DFT results

bare CoSi₂(111) slab whose topmost trilayer is Si–Co–Si, surface Co atom (bonded to 7 Si, and to Si of the adsorbate; 0.5 Å below the adsorbate-free surface's top heavy atom) beside intact adsorbed SiF2, coverage 0.91 × 10¹⁴ cm⁻² | r2SCAN ΔSCF on r2SCAN+rVV10 geometries (remark: its lab check passed, but had no case like this; its calibration, in a metal, may not carry over) | core-level Co 2p3/2 binding energy (from the Fermi level, calibrated to one measured line): 778.57 eV
bare Co(0001) surface, surface Co atom (bonded to 9 Co, and to Ga of the adsorbate; level with the adsorbate-free surface's top heavy atom; one of 3 alike) beside reacted GaEt3 (split into C4H10Ga (on Co) and C2H5 (on Co)), coverage 1.19 × 10¹⁴ cm⁻² | PBEsol ΔSCF on r2SCAN+rVV10 geometries (remark: its lab check passed, but had no case like this; its calibration, in a metal, may not carry over; other products may be lower; about the mean of a spin-split line) | core-level Co 2p3/2 binding energy (from the Fermi level, calibrated to one measured line): 778.19 eV